Compound  System  Theory  Remark  Result
3C-SiC (F-43m) with N on 0.926% of the Si sites (4.5×10²⁰ cm⁻³)  periodic array of neutral dopants, at the undoped r2SCAN lattice, site symmetry 3m, no spin-orbit coupling  LAK on r2SCAN geometries  not checked against measurements  electron–dopant scattering potential (rms matrix element × cell volume) for states 1.44 Å⁻¹ apart and 0.00 eV from the band edge 37 eV Å³
α-cristobalite SiO2(101) with 4.9 single silanols per nm²  etch step (*O)3Si(OH) + H2O(g) + H2O(g) → (*O)2Si(OH)2 + *OH + H2O(g) (H2O breaking the Si-O back bond, with a second H2O as the proton's relay), 1.63 nm² cell  r2SCAN+rVV10  -  difference in zero-point energy between the transition state and the adsorbed state (TS minus adsorbed) -0.10 eV; difference in zero-point vibrational energy between the transition state and the separated reactants 0.15 eV; zero-point correction to the co-adsorption energy of both molecules before reaction 0.25 eV; zero-point energy correction to the reaction energy, from separated reactants to separated products 0.11 eV